DFT results

HSE06 run on tetragonal AgSc₂AsSe₂ (space group I4̄m2, no. 119) finished: formation energy per atom = -1.1 eV atom⁻¹